First-principles data

FeAl2Si (P63/mmc)
functional: HSE06 hybrid DFT
density of states within about 0.2 eV of the Fermi level: 0.229 states/eV per atom
shear modulus (Hill average): 75.14 GPa
Young's modulus (Hill average): 196.2 GPa
elastic constant C11: 297.1 GPa
elastic constant C12: 205.6 GPa
elastic constant C13: 54.37 GPa

Sc2GaAlN4 (P3m1)
functional: HSE06 hybrid DFT
electron effective mass: 0.29 electron masses

intermetallic TiRhAl2 (I4/mmm), at a pressure of 4.5 GPa
functional: TPSS
magnetic moment: 0.32 μB per atom

intermetallic Cd3Ir2Ag (P4/mmm)
functional: HSE06 hybrid DFT
lowest optical phonon at the zone centre (negative if imaginary): 75.05 cm⁻¹

intermetallic VFeCoZn (F-43m)
functional: SevenNet-l3i5 (machine-learned potential)
formation energy: -0.15 eV per atom

In3AlP2N2 (Cmm2)
functional: SCAN
density of states within about 0.2 eV of the Fermi level: 0.070 states/eV per atom

Co3PdN (Pm-3m)
functional: r2SCAN meta-GGA
computed band gap: 0.00 eV

Ga3AlN2Sb2 (R3m)
functional: SevenNet-0 (machine-learned potential)
remark: doubtful: it relaxed to a cell whose proportions differ from the given one's by over 8%; without LO-TO splitting
highest zone-center phonon: 549 cm⁻¹